Calculated properties

r2SCAN-D4//ωB97X-D3(BJ) gives gaseous MoF(OH) (name: fluoro(hydroxo)molybdenum) (remark: not checked against measurements; a ground state's spin is unsure) an adiabatic electron affinity of 0.90 eV and an E(neutral) − E(anion) at the anion's equilibrium geometry of 1.54 eV.
ωB97M-V//ωB97X-D3(BJ) predicts that gaseous AlH2(py) (name: dihydrido(pyridine)aluminium) (remark: not checked against measurements; a ground state's spin is unsure; spin-contaminated) has an adiabatic electron affinity of 0.49 eV.
CCSD(T)//ωB97X-D3(BJ) gives gaseous NbFCl (name: chlorofluoroniobium) (remark: not checked against measurements; a ground state's spin is unsure) an adiabatic electron affinity of 1.23 eV and an E(neutral) − E(anion) at the anion's equilibrium geometry of 1.26 eV.
r2SCAN-D4//ωB97X-D3(BJ) predicts that gaseous HfF(NMe2)3 (name: tris(dimethylamido)fluorohafnium) (remark: not checked against measurements; the ion is at best metastable) has an adiabatic electron affinity of -0.50 eV and an E(neutral) − E(anion) at the anion's equilibrium geometry of 0.76 eV.
r2SCAN-D4//ωB97X-D3(BJ) gives gaseous TiHCl (name: chlorohydridotitanium) (remark: not checked against measurements; a ground state's spin is unsure) an adiabatic electron affinity of 1.09 eV and an E(neutral) − E(anion) at the anion's equilibrium geometry of 1.30 eV.
PBE0-D3(BJ)//ωB97X-D3(BJ) gives gaseous C2F5Br (name: bromopentafluoroethane) (remark: not checked against measurements) an adiabatic electron affinity of 1.09 eV and an E(neutral) − E(anion) at the anion's equilibrium geometry of 3.12 eV.
ωB97M-V//ωB97X-D3(BJ) gives gaseous OsH (name: osmium monohydride) (remark: not checked against measurements; a ground state's spin is unsure) an adiabatic electron affinity of 0.76 eV and an E(neutral) − E(anion) at the anion's equilibrium geometry of 0.75 eV.
ωB97M-V//ωB97X-D3(BJ) predicts that gaseous WF4(OiPr) (name: tetrafluoro(isopropoxo)tungsten) (remark: not checked against measurements) has an adiabatic electron affinity of 1.77 eV.
PBE0-D3(BJ)//ωB97X-D3(BJ) predicts that gaseous AlH2(NEtMe) (name: (ethylmethylamido)dihydridoaluminium) (remark: not checked against measurements; the ion is at best metastable) has an adiabatic electron affinity of 0.08 eV and an E(neutral) − E(anion) at the anion's equilibrium geometry of 0.68 eV.
PBE0-D3(BJ)//ωB97X-D3(BJ) predicts that gaseous Se2 (name: diselenium) (remark: this method's mean absolute error is over its lab check's limit) has an adiabatic electron affinity of 1.88 eV.
ωB97M-V//ωB97X-D3(BJ) gives gaseous InMe(CH2tBu) (name: methyl(neopentyl)indium) (remark: not checked against measurements) an adiabatic electron affinity of 1.33 eV.
PBE0-D3(BJ)//ωB97X-D3(BJ) gives gaseous LaCp2 (name: bis(cyclopentadienyl)lanthanum) (remark: not checked against measurements; a ground state's spin is unsure) an adiabatic electron affinity of 0.47 eV.
PBE0-D3(BJ)//ωB97X-D3(BJ) gives gaseous AlMe2(O2CH) (name: (formato)dimethylaluminium) (remark: not checked against measurements; the ion is at best metastable) an adiabatic electron affinity of -0.11 eV and an E(neutral) − E(anion) at the anion's equilibrium geometry of 1.41 eV.
CCSD(T)//ωB97X-D3(BJ) predicts that gaseous SiF2ClBr (name: bromochlorodifluorosilane) (remark: not checked against measurements) has an adiabatic electron affinity of 0.61 eV and an E(neutral) − E(anion) at the anion's equilibrium geometry of 2.76 eV.
ωB97M-V//ωB97X-D3(BJ) gives gaseous Ir(iPr-amd) (name: (N,N'-diisopropylacetamidinato)iridium) (remark: not checked against measurements; a ground state's spin is unsure) an adiabatic electron affinity EA_ad (anion undergoes rearrangement) of 0.76 eV and a VDE (rearranged anion) of 1.33 eV.
r2SCAN-D4//ωB97X-D3(BJ) gives gaseous SiFClBrI (name: bromochlorofluoroiodosilane) (remark: not checked against measurements) an adiabatic electron affinity of 1.42 eV and an E(neutral) − E(anion) at the anion's equilibrium geometry of 2.82 eV.
CCSD(T)//ωB97X-D3(BJ) predicts that gaseous LiCl (name: lithium chloride) has an adiabatic electron affinity of 0.58 eV.
PBE0-D3(BJ)//ωB97X-D3(BJ) gives gaseous MoSF (name: fluorosulfidomolybdenum) (remark: not checked against measurements; a ground state's spin is unsure) an adiabatic electron affinity of 1.71 eV and an E(neutral) − E(anion) at the anion's equilibrium geometry of 1.92 eV.
ωB97M-V//ωB97X-D3(BJ) predicts that gaseous AlF2(thf) (name: difluoro(tetrahydrofuran)aluminium) (remark: not checked against measurements) has an electron affinity (adiabatic, anion in loosely held pieces) of 1.37 eV.
PBE0-D3(BJ)//ωB97X-D3(BJ) gives gaseous Si(OMe)3(OAc) (name: (acetato)trimethoxysilane) (remark: not checked against measurements; the ion is at best metastable) an adiabatic electron affinity of -0.35 eV and an E(neutral) − E(anion) at the anion's equilibrium geometry of 1.91 eV.
r2SCAN-D4//ωB97X-D3(BJ) predicts that gaseous thd (name: the neutral radical of the 2,2,6,6-tetramethyl-3,5-heptanedionato ligand) (remark: this method's mean absolute error is over its lab check's limit) has an adiabatic electron affinity of 2.80 eV.
B2GP-PLYP-D3(BJ)//ωB97X-D3(BJ) predicts that gaseous V(NMe2)2 (name: bis(dimethylamido)vanadium) (remark: not checked against measurements; a ground state's spin is unsure) has an adiabatic electron affinity of 0.28 eV and an E(neutral) − E(anion) at the anion's equilibrium geometry of 0.77 eV.
PBE0-D3(BJ)//ωB97X-D3(BJ) predicts that gaseous Ir(EtCp)(cod) (name: (1,5-cyclooctadiene)(ethylcyclopentadienyl)iridium) (remark: not checked against measurements; the ion is at best metastable) has an adiabatic electron affinity of -0.73 eV and an E(neutral) − E(anion) at the anion's equilibrium geometry of 0.34 eV.
CCSD(T)//ωB97X-D3(BJ) gives gaseous SbH3 (name: antimony trihydride) (remark: not checked against measurements; the ion is at best metastable) an adiabatic electron affinity of -0.64 eV and an E(neutral) − E(anion) at the anion's equilibrium geometry of 0.45 eV.
r2SCAN-D4//ωB97X-D3(BJ) predicts that gaseous Ir(acac) (name: (acetylacetonato)iridium) (remark: not checked against measurements; a ground state's spin is unsure) has an adiabatic electron affinity of 0.74 eV.
PBE0-D3(BJ)//ωB97X-D3(BJ) predicts that gaseous Mo(CO)5(PMe3) (name: pentacarbonyl(trimethylphosphine)molybdenum) (remark: not checked against measurements; more diffuse functions might bind the anion more; the ion is at best metastable; a dipole-bound anion wouldn't show in this basis) has an adiabatic electron affinity of 0.25 eV.
PBE0-D3(BJ)//ωB97X-D3(BJ) gives gaseous SbH2Ph (name: dihydrido(phenyl)antimony) (remark: not checked against measurements; the ion is at best metastable) an adiabatic electron affinity of -0.27 eV and an E(neutral) − E(anion) at the anion's equilibrium geometry of 0.79 eV.
B2GP-PLYP-D3(BJ)//ωB97X-D3(BJ) predicts that gaseous MoMe(CO)2 (name: dicarbonyl(methyl)molybdenum) (remark: not checked against measurements; a ground state's spin is unsure) has an adiabatic electron affinity of 1.62 eV and an E(neutral) − E(anion) at the anion's equilibrium geometry of 2.71 eV.
B2GP-PLYP-D3(BJ)//ωB97X-D3(BJ) predicts that gaseous Ru(cod) (name: (1,5-cyclooctadiene)ruthenium) (remark: not checked against measurements; more diffuse functions might bind the anion more) has an adiabatic electron affinity of 0.11 eV and an E(neutral) − E(anion) at the anion's equilibrium geometry of 0.10 eV.
ωB97M-V//ωB97X-D3(BJ) gives gaseous SiHPh (name: hydrido(phenyl)silicon) (remark: not checked against measurements) an adiabatic electron affinity of 1.01 eV.
B2GP-PLYP-D3(BJ)//ωB97X-D3(BJ) predicts that gaseous TaH2F2 (name: difluorodihydridotantalum) (remark: not checked against measurements; a ground state's spin is unsure) has an adiabatic electron affinity of 0.69 eV and an E(neutral) − E(anion) at the anion's equilibrium geometry of 1.30 eV.
r2SCAN-D4//ωB97X-D3(BJ) predicts that gaseous W(O)H2 (name: dihydridooxotungsten) (remark: not checked against measurements; a ground state's spin is unsure) has an adiabatic electron affinity of 1.27 eV and an E(neutral) − E(anion) at the anion's equilibrium geometry of 1.30 eV.